{"formula": "Al₃AsGaN₃", "sg": "P3m1", "case": "in the GaAl₃N₃Sb lattice", "xc": "DFT-r2SCAN", "D(E) averaged from about 0.2 eV below to about 0.2 eV above EF [states/eV per atom]": 0.137}
{"formula": "AlCu₃Ni₂", "sg": "P3m1", "xc": "r2SCAN+rVV10", "D(E) averaged from about 0.2 eV below to about 0.2 eV above EF [states/eV per atom]": 0.653, "spin polarization near EF [%]": -39.84, "maximum site-projected spin moment [μ_B]": 0.588}
{"formula": "NiRuW₂", "sg": "Pmm2", "case": "uniaxially strained by +1% along [001]", "xc": "DFT-HSE06", "remark": "doubtful: the average over energy may be far from the value at the Fermi level itself, and can even change the other way", "D(E) averaged from about 0.2 eV below to about 0.2 eV above EF [states/eV per atom]": 0.642}
{"formula": "Ge₃Sn", "sg": "R3̄m", "case": "uniaxially strained by +3% along [112̄0]", "xc": "MS0", "D(E) averaged from about 0.2 eV below to about 0.2 eV above EF [states/eV per atom]": 0.042}
{"formula": "AlBaCdGa₂", "sg": "I4̄m2", "xc": "DFT-PBEsol", "D(E) averaged from about 0.2 eV below to about 0.2 eV above EF [states/eV per atom]": 0.301, "polycrystalline shear modulus in the Voigt-Reuss-Hill approximation [GPa]": 37.64, "Young's modulus (Voigt–Reuss–Hill average) [GPa]": 91.90, "C11 [GPa]": 95.57, "C12 [GPa]": 25.54, "C13 [GPa]": 40.14}
{"formula": "CaMgZnAl", "sg": "F-43m", "case": "at 6 GPa", "xc": "LAK", "D(E) averaged from about 0.2 eV below to about 0.2 eV above EF [states/eV per atom]": 0.253, "average electron speed at the Fermi level [10⁵ m/s]": 10.46}
{"formula": "Se₂Te₄Zr₃", "sg": "P3̄m1", "xc": "HSE06+D3(BJ)", "D(E) averaged from about 0.2 eV below to about 0.2 eV above EF [states/eV per atom]": 0.210}
{"formula": "Co₃FePt₂", "sg": "P2/m", "xc": "DFT-PBEsol", "D(E) averaged from about 0.2 eV below to about 0.2 eV above EF [states/eV per atom]": 1.105, "spin polarization near EF [%]": -56.60, "maximum site-projected spin moment [μ_B]": 2.764}
{"formula": "PdSi2", "sg": "Fm-3m", "xc": "GAM", "D(E) averaged from about 0.2 eV below to about 0.2 eV above EF [states/eV per atom]": 0.298, "average electron speed at the Fermi level [10⁵ m/s]": 8.084, "C11 [GPa]": 137.9, "C12 [GPa]": 164.1, "C44 [GPa]": 36.48}
{"formula": "CaScCu2Al2", "sg": "P-3m1", "xc": "DFT-r2SCAN", "D(E) averaged from about 0.2 eV below to about 0.2 eV above EF [states/eV per atom]": 0.436, "direction-averaged Drude plasma frequency [eV]": 4.355, "ab-plane unscreened plasma frequency [eV]": 4.643, "unscreened plasma frequency along c [eV]": 3.712, "(ρλ)_avg over directions [10⁻¹⁶ Ω m²]": 15.90, "resistivity–mean free path product in the basal plane [10⁻¹⁶ Ω m²]": 14.23}
{"formula": "AlB2-type TaB2", "sg": "P6/mmm", "xc": "rMS-RPBEl", "D(E) averaged from about 0.2 eV below to about 0.2 eV above EF [states/eV per atom]": 0.340, "average electron speed at the Fermi level [10⁵ m/s]": 8.845}
{"formula": "AgPdSn₄", "sg": "P4/mmm", "xc": "HISS+SOC", "D(E) averaged from about 0.2 eV below to about 0.2 eV above EF [states/eV per atom]": 0.378}
{"formula": "B33 PdZr", "xc": "DFT-r2SCAN", "D(E) averaged from about 0.2 eV below to about 0.2 eV above EF [states/eV per atom]": 0.563, "average electron speed at the Fermi level [10⁵ m/s]": 3.606, "polycrystalline shear modulus in the Voigt-Reuss-Hill approximation [GPa]": 36.89, "Young's modulus (Voigt–Reuss–Hill average) [GPa]": 102.2, "Poisson's ratio (Hill)": 0.385, "longitudinal acoustic velocity (polycrystalline average) [km/s]": 4.780}
{"formula": "MnNi5", "sg": "Cmmm", "case": "+1.12% shear strain between [100] and [010]", "xc": "DFT-HSE06", "D(E) averaged from about 0.2 eV below to about 0.2 eV above EF [states/eV per atom]": 0.291, "spin polarization near EF [%]": -25.03, "maximum site-projected spin moment [μ_B]": 4.001, "E(ε) − E(0) [meV/atom]": 0.426, "shearing stress [GPa]": 1.090}
{"formula": "InMgRh₂", "sg": "Fm3̄m", "xc": "DFT-r2SCAN", "D(E) averaged from about 0.2 eV below to about 0.2 eV above EF [states/eV per atom]": 0.317, "average electron speed at the Fermi level [10⁵ m/s]": 7.319}
{"formula": "YIn2Ga2", "sg": "I4/mmm", "xc": "DFT-r2SCAN", "D(E) averaged from about 0.2 eV below to about 0.2 eV above EF [states/eV per atom]": 0.346}
{"formula": "Pd₂Si (palladium silicide)", "sg": "Fm3̄m", "xc": "r2SCAN+rVV10", "D(E) averaged from about 0.2 eV below to about 0.2 eV above EF [states/eV per atom]": 0.468, "average electron speed at the Fermi level [10⁵ m/s]": 6.838}
{"formula": "In4Sb3Se", "sg": "Pmm2", "xc": "r2SCAN-L", "D(E) averaged from about 0.2 eV below to about 0.2 eV above EF [states/eV per atom]": 0.472}
{"formula": "CrMn₂Ni", "sg": "Fm3̄m", "xc": "DFT-r2SCAN", "D(E) averaged from about 0.2 eV below to about 0.2 eV above EF [states/eV per atom]": 0.452, "average electron speed at the Fermi level [10⁵ m/s]": 2.048, "spin polarization near EF [%]": 77.17, "maximum site-projected spin moment [μ_B]": 3.907}
{"formula": "GeNbTi", "sg": "I4/mmm", "xc": "DFT-PBEsol", "D(E) averaged from about 0.2 eV below to about 0.2 eV above EF [states/eV per atom]": 0.642, "polycrystalline shear modulus in the Voigt-Reuss-Hill approximation [GPa]": 79.02, "Young's modulus (Voigt–Reuss–Hill average) [GPa]": 205.1, "C11 [GPa]": 233.0, "C12 [GPa]": 151.6, "C13 [GPa]": 108.7}
{"formula": "C₄HfMo₂Si", "sg": "P3m1", "xc": "TM", "D(E) averaged from about 0.2 eV below to about 0.2 eV above EF [states/eV per atom]": 0.356}
{"formula": "AlB2-type zirconium diboride", "xc": "SCAN", "D(E) averaged from about 0.2 eV below to about 0.2 eV above EF [states/eV per atom]": 0.098}
{"formula": "ScNbRh4", "sg": "F-43m", "xc": "vdW-DF-cx", "D(E) averaged from about 0.2 eV below to about 0.2 eV above EF [states/eV per atom]": 1.255}
{"formula": "HfNbP₂", "sg": "R3m", "xc": "SCAN", "D(E) averaged from about 0.2 eV below to about 0.2 eV above EF [states/eV per atom]": 0.526, "average electron speed at the Fermi level [10⁵ m/s]": 4.433}
{"formula": "LaPdGa2Si", "sg": "Imm2", "xc": "vdW-DF3-opt2", "D(E) averaged from about 0.2 eV below to about 0.2 eV above EF [states/eV per atom]": 0.263}
{"formula": "AlBaNiPd", "sg": "R3m", "xc": "r2SCAN+rVV10", "D(E) averaged from about 0.2 eV below to about 0.2 eV above EF [states/eV per atom]": 0.510, "average electron speed at the Fermi level [10⁵ m/s]": 4.521}
{"formula": "LiMgPtSn", "sg": "F4̄3m", "xc": "DFT-r2SCAN", "D(E) averaged from about 0.2 eV below to about 0.2 eV above EF [states/eV per atom]": 0.260, "average electron speed at the Fermi level [10⁵ m/s]": 10.14}
{"formula": "AsPt₅Si", "sg": "P4/mmm", "xc": "DFT (LDA)", "D(E) averaged from about 0.2 eV below to about 0.2 eV above EF [states/eV per atom]": 0.559}
{"formula": "AlMg₃Y₃Zn₂", "sg": "P6̄2m", "xc": "SCAN", "D(E) averaged from about 0.2 eV below to about 0.2 eV above EF [states/eV per atom]": 0.572}
{"formula": "Zn (zinc)", "sg": "Fm3̄m", "xc": "DFT (LDA)", "D(E) averaged from about 0.2 eV below to about 0.2 eV above EF [states/eV per atom]": 0.290, "direction-averaged Drude plasma frequency [eV]": 11.43, "(ρλ)_avg over directions [10⁻¹⁶ Ω m²]": 5.953, "lab value": "Zn (P63/mmc): plasma energy = 10 eV"}
{"formula": "MoSi2-type AlAu2", "sg": "I4/mmm", "xc": "DFT-HSE06", "D(E) averaged from about 0.2 eV below to about 0.2 eV above EF [states/eV per atom]": 0.197, "average electron speed at the Fermi level [10⁵ m/s]": 13.36}
{"formula": "P₂Si₂TaV", "sg": "P4mm", "case": "in the TaVSi₂As₂ lattice", "xc": "vdW-DF3-opt1", "D(E) averaged from about 0.2 eV below to about 0.2 eV above EF [states/eV per atom]": 0.310}